Calculated properties

## Ge on Ga's site with added H near the interface of Si3N4 on the polar faces of GaN, 3.2 Å into the GaN from interface 1, the Ga face, (0001), of GaN against Si3N4
HISS results
remark: one site in one model; shallow levels aren't counted; the passivant doesn't stay bonded at the defect; its depth differs with its charge
most stable defect charge state with the Fermi energy at the valence-band maximum of GaN: 2 e
q (E<sub>F</sub> at GaN CBM): 0.00 e

## O on N's site with added H near the interface of Al2O3 on GaN(0001), 0.9 Å into the GaN from interface 1, the Ga face, (0001), of GaN against Al2O3
HISS results
remark: one site in one model; shallow levels aren't counted
most stable defect charge state with the Fermi energy at the valence-band maximum of GaN: 2 e
q (E<sub>F</sub> at GaN CBM): 0.00 e

## N vacancy plus F close to the interface between SiO<sub>2</sub> and a polar face of GaN, 5.9 Å into the GaN from interface 2, the N face, (000-1), of GaN against SiO2
TASK results
remark: one site in one model; shallow levels aren't counted
most stable defect charge state with the Fermi energy at the valence-band maximum of GaN: 2 e
q (E<sub>F</sub> at GaN CBM): 0.00 e

## an N vacancy with added H near the interface of Al2SiO5 on GaN(0001), 0.8 Å into the GaN from interface 2, the N face, (000-1), of GaN against Al2SiO5
TASK results
remark: one site in one model; shallow levels aren't counted; the passivant doesn't stay bonded at the defect; includes a wider rearrangement of the stack; its depth differs with its charge
most stable defect charge state with the Fermi energy at the valence-band maximum of GaN: 4 e
q (E<sub>F</sub> at GaN CBM): 0.00 e